Relaxed structures from a DFT study of these cases:
- an O vacancy with added 2 F near the interface of amorphous HfO2 on amorphous InGaZnO4
- an O vacancy near the interface of amorphous HfO2 on amorphous InGaZnO4

They can include metastable forms and reference structures, such as a clean host or a free molecule. Learned potentials proposed many of the starting structures, and made any amorphous part.

A periodic cell (F2Ga20Hf40In20O159Zn20), relaxed in HSE06:
261
Lattice="11 0 0 0 11 0 0 0 26.3517" pbc="T T T"
O 6.081 8.375 0.093
In 1.605 9.622 0.069
O 5.459 0.029 0.529
O 4.038 6.155 0.476
O 3.311 8.599 0.618
F 5.06 3.994 0.738
Ga 0.836 4.207 0.683
Zn 5.22 1.974 0.909
O 10.783 5.726 0.896
In 8.949 2.502 0.986
O 0.027 8.235 1.069
O 7.836 9.704 1.461
Zn 7.103 7.706 1.673
O 7.172 5.542 1.802
In 4.741 9.619 1.791
Zn 7.203 0.475 1.944
In 9.834 9.842 1.865
O 0.881 10.411 1.945
In 2.028 1.11 2.038
O 6.931 2.471 2.118
F 1.948 5.385 2.122
O 1.096 3.031 2.162
Ga 0.434 6.879 2.311
O 3.872 2.065 2.378
In 3.635 6.734 2.4
O 8.865 7.452 2.511
O 9.255 0.945 2.643
Zn 6.032 4.157 2.608
O 9.271 3.791 2.769
Ga 8.742 5.595 2.833
O 5.413 7.875 2.812
O 1.863 7.794 3.032
O 3.273 10.401 3.032
Zn 3.03 3.64 3.056
O 5.98 10.89 3.417
O 4.51 4.904 3.469
Ga 1.614 9.595 3.581
O 10.566 5.99 3.725
Zn 4.324 0.838 3.882
Zn 8.137 2.431 3.868
In 0.193 3.953 3.874
O 10.426 9.436 3.936
O 1.294 0.75 4.168
In 10.279 0.512 4.622
O 7.865 5.987 4.556
In 9.277 7.778 4.612
O 2.072 4.078 4.694
O 3.731 6.928 4.848
In 5.875 7.304 4.758
Ga 6.952 10.434 4.869
O 7.397 8.699 5.033
O 6.793 3.268 5.053
O 10.266 2.716 5.234
O 8.259 0.727 5.273
O 2.035 9.421 5.434
O 3.789 1.699 5.498
In 3.728 4.934 5.547
Ga 7.32 4.808 5.874
In 2.051 0.65 6.139
Zn 5.464 2.198 6.136
Ga 3.054 8.059 6.104
O 5.74 5.733 6.223
O 6.041 0.115 6.327
O 9.988 7.567 6.543
O 0.006 10.793 6.526
O 4.822 8.499 6.662
Zn 0.48 8.837 6.826
Ga 10.682 3.083 6.989
Ga 7.792 1.012 7.126
O 0.118 4.801 7.448
O 8.364 4.915 7.396
O 1.926 7.425 7.378
O 3.416 4.551 7.549
Ga 4.931 10.166 7.455
O 1.044 1.956 7.638
Ga 9.796 6.114 7.612
O 6.524 2.271 7.737
Zn 5.598 6.999 7.737
O 3.171 10.664 7.697
O 9.239 2.2 7.803
Zn 1.82 5.605 8.076
O 8.5 10.613 8.083
In 10.436 0.401 8.46
O 7.221 7.308 8.7
O 0.648 9.531 8.845
In 7.828 3.489 8.955
O 5.793 10.432 9.015
Zn 2.063 2.278 9.199
O 4.539 6.47 9.24
Ga 4.254 4.554 9.272
O 10.271 6.675 9.35
In 7.585 9.22 9.272
Ga 2.428 10.001 9.283
Zn 5.524 1.382 9.483
O 3.971 2.699 9.57
O 6.133 4.512 9.997
O 2.445 5.382 10.09
Ga 10.926 8.332 10.074
O 3.671 8.924 10.074
O 2.171 0.478 10.282
O 7.19 1.983 10.307
O 10.122 0.907 10.412
Ga 3.18 7.135 10.538
O 9.05 3.969 10.613
In 6.338 6.632 10.566
O 9.303 9.024 10.588
Ga 9.648 5.698 10.804
O 1.376 2.758 10.964
O 1.418 7.892 11.065
O 6.519 8.789 11.08
Ga 4.948 9.816 11.2
O 5.036 0.652 11.317
In 8.356 0.704 11.385
Zn 0.674 0.587 11.579
In 3.399 1.855 11.596
Ga 1.727 4.416 11.633
O 8.187 6.437 11.611
Zn 6.78 3.367 11.722
O 4.545 6.727 11.834
O 0.037 5.223 11.9
O 3.488 3.924 12.186
In 9.894 3.247 12.476
In 8.607 8.448 12.518
O 0.279 9.922 12.565
O 7.929 2.179 12.905
Ga 4.46 5.259 12.893
O 4.335 9.423 12.897
Ga 1.06 8.299 12.957
O 8.067 10.503 12.987
O 6.175 4.545 13.142
O 10.749 1.536 13.174
O 2.602 0.996 13.3
O 10.401 7.465 13.347
O 2.036 6.684 13.442
O 1.133 3.88 13.595
Zn 7.762 5.797 13.719
O 7.299 7.646 13.847
Zn 5.633 8.397 13.763
Zn 10.235 10.703 13.938
O 9.401 4.61 13.971
Hf 0.252 5.716 14.131
Zn 3.254 10.327 14.169
Hf 1.393 2.085 14.471
Hf 7.366 0.967 14.615
O 4.281 5.549 14.719
O 1.861 8.845 14.722
O 5.601 2.254 15.066
Hf 3.023 7.166 15.283
Hf 5.654 4.229 15.402
O 8.896 10.875 15.36
O 0.587 0.29 15.5
O 4.74 8.237 15.489
O 7.35 5.138 15.629
O 8.384 2.344 15.714
O 6.015 10.816 15.694
O 2.831 2.611 15.834
O 1.655 5.683 15.809
O 0.043 2.774 15.914
O 10.207 5.979 15.906
O 3.211 10.779 16.062
Hf 9.176 4.255 16.175
Hf 4.475 1.232 16.516
Hf 9.928 1.144 16.551
Hf 1.28 9.712 16.686
O 7.512 7.793 16.904
Hf 5.979 9.09 16.97
O 2.396 7.843 17.138
O 10.791 8.229 17.083
O 5.379 4.335 17.34
Hf 0.592 6.391 17.433
Hf 1.712 3.3 17.475
O 10.848 4.296 17.665
O 10.307 10.557 17.764
O 8.289 4.585 17.948
O 5.83 1.508 17.994
O 5.151 7.495 18.049
Hf 8.991 8.662 18.08
O 3.426 2.269 18.244
Hf 6.743 6.091 18.16
O 7.517 10.065 18.248
O 9.266 1.905 18.305
O 2.107 10.208 18.378
O 2.077 5.095 18.528
O 4.883 10.043 18.486
O 0.962 1.887 18.605
Hf 3.51 8.5 19.025
Hf 5.178 3.23 19.15
O 8.126 7.147 19.234
Hf 9.76 3.7 19.282
O 10.557 6.142 19.293
Hf 6.245 0.259 19.649
Hf 9.802 0.356 19.639
Hf 2.542 0.803 19.662
O 5.817 5.276 19.731
O 1.648 7.716 19.664
O 9.974 9.054 19.851
O 6.818 2.514 20.113
O 4.527 1.284 20.327
Hf 1.346 5.726 20.342
O 8.609 4.717 20.542
O 0.566 0.141 20.623
O 2.975 9.911 20.613
O 8.095 0.011 20.653
O 0.345 4.026 20.698
O 4.218 7.586 20.682
O 9.71 2.12 20.758
O 4.13 3.843 20.8
Hf 9.228 6.596 20.923
Hf 0.781 9.073 20.996
O 2.227 2.015 21.298
O 5.947 9.908 21.38
Hf 4.604 5.739 21.594
Hf 7.42 3.553 21.731
O 0.134 6.959 21.713
O 7.856 7.739 21.831
Hf 0.36 2.258 21.881
O 2.509 5.859 21.954
Hf 4.044 2.346 22.295
O 6.417 5.191 22.33
Hf 4.137 9.246 22.287
Hf 7.8 9.713 22.255
O 10.112 9.406 22.401
O 2.065 8.628 22.56
O 6.108 2.321 22.732
O 4.082 0.253 22.807
O 8.864 5.582 22.891
O 5.053 7.396 23.111
O 8.577 2.902 23.256
O 4.117 4.22 23.311
O 0.42 0.834 23.385
Hf 1.479 6.906 23.424
O 0.27 3.357 23.586
Hf 7.141 6.709 23.568
O 8.514 0.054 23.77
O 7.22 8.702 24.013
O 2.919 1.962 24.062
Hf 10.328 10.279 24.176
Hf 9.611 4.359 24.325
O 6.173 0.071 24.428
Hf 7.171 1.861 24.477
O 0.033 5.923 24.533
O 3.893 9.384 24.506
O 2.961 6.323 24.616
Hf 4.204 0.434 24.832
O 0.628 8.471 24.793
Hf 1.162 1.906 25.008
O 5.778 5.836 25.003
O 5.272 2.337 25.297
Hf 3.981 4.537 25.256
O 8.479 6.302 25.305
Hf 4.451 7.584 25.396
O 8.046 3.585 25.641
O 9.248 9.127 25.617
Hf 7.305 9.923 25.698
O 0.2 0.207 25.806
Hf 10.199 7.275 25.804
O 2.214 3.711 25.945
O 10.609 3.083 26.105
O 7.989 0.939 26.237
O 2.628 0.657 26.294
Zn 7.069 5.168 26.281
